1. ordered Rb$_{0.75}$Na$_{0.25}$F (Pm$\bar{3}$m, no. 221): AM05 (remark: doubtful: the cell and its end members may not have kept one structure) mixing enthalpy with respect to Fm$\bar{3}$m NaF and Fm$\bar{3}$m RbF 77.25 meV per atom